With r2SCAN, we obtain for Pd3Pt4In (I4/mmm) a computed bandgap energy of 0.0 eV.
With HSE06, we obtain for monoclinic BrClH2Rb4 (P2/m) a computed bandgap energy of 4.4 eV.
Calculations on monoclinic C14H12ClNO (Pc) with HSE06 yield a computed bandgap energy of 3.3 eV.
With HSE06, we obtain for monoclinic FeKO8Pd3 (Cm) a computed bandgap energy of 2.0 eV.
With r2SCAN, we obtain for monoclinic Au3GeIn (P21/m) a computed bandgap energy of 0.0 eV.
With HSE06, we obtain for triclinic C15H12Cl2N2 (P-1) a computed bandgap energy of 4.0 eV.
Calculations on Na2BeGeS4 (I-4) with HSE06 yield a computed bandgap energy of 4.0 eV.
With r²SCAN+rVV10, we obtain for monoclinic Br4MgPb (P2/m) a computed bandgap energy of 3.3 eV.
Calculations on tetragonal AtCsF (I4/mmm) with HSE06 yield a computed bandgap energy of 2.1 eV.
With HSE06, we obtain for monoclinic BaCr5S8 (C2/m) a computed bandgap energy of 0.0 eV.
With HSE06, we obtain for monoclinic C6H14O6 (P21) a computed bandgap energy of 7.1 eV.
With HSE06, we obtain for trigonal INiO6Rh (P-31c) a computed bandgap energy of 2.6 eV.
With r2SCAN, we obtain for tetragonal CuZn5Zr (P4/mmm) a computed bandgap energy of 0.0 eV.
Calculations on YbMn6Ge6 (Amm2) with r2SCAN yield a computed bandgap energy of 0.0 eV.
Calculations on monoclinic CdV2O6 (cadmium metavanadate) (C2/m) with HSE06 yield a computed bandgap energy of 4.2 eV.
Calculations on trigonal AgF6ScSr (P-31c) with r2SCAN yield a computed bandgap energy of 3.7 eV.